Simulation summary

* MgCd3Se2Te2 (space group No. 35), Bi-on-Te substitution, 1 in 8: PBEsol (remark: doubtful: the moment doesn't fit the electron count, so bands are partly filled on this k-mesh) net spin magnetization integrated over the cell 0.557 Bohr magnetons, largest local spin magnetic moment μ_spin 0.128 Bohr magnetons
* Ni7In3 intermetallic (space group No. 12), (010) surface plane, 3.8 Å film: BLYP (remark: doubtful) workfunction 4.02 eV
* MgPb4Se5 (magnesium lead selenide) (space group No. 12): SevenNet-l3i5 (machine-learned potential) formation energy per atom -0.68 eV atom⁻¹
* MoCrP4 (space group Cm): r2SCAN mean P–neighbor distance (6 nearest neighbors) 2.469 Å
* K2Cu3Se4O12 (space group P-1), P substituting for O (site 5 of 6), 1 in 24: PBEsol (remark: doubtful: the moment doesn't fit the electron count, so bands are partly filled on this k-mesh) net spin magnetization integrated over the cell 4.297 Bohr magnetons, largest local spin magnetic moment μ_spin 0.554 Bohr magnetons
* BaSrPtZn (space group R3m): r2SCAN V/N 35.4 A^3/atom
* ZnV2O6 (zinc vanadium oxide) (space group No. 38), (110) surface plane, 7.4 Å film: HISS E_vac − E_CBM 5.15 eV
* TiPt2Ga intermetallic (space group No. 59), neutral vacant Ga site, 32-atom cell, from the pure elements: PET-OMat-S (machine-learned potential) formation enthalpy 1.29 eV
* CaLa2Ru (space group C2/m), (100) surface, 6.3 Å film: rev-vdW-DF2 density of states within about 0.2 eV of the Fermi energy 0.764 states/eV per atom
* AuZnGe (gold zinc germanide) (space group No. 216): PBEsol bulk modulus B 100 GPa
* Fe8Si (space group I4/mmm), (101) surface, 9.3 Å film: r2SCAN spin polarization around the Fermi energy -44.22 %, largest local spin magnetic moment μ_spin 3.045 Bohr magnetons
* Sn5Te6 (tin telluride) (space group No. 12), Se-on-Te substitution (site 1 of 2), 1 in 18: PBEsol ΔE_sub -0.26 eV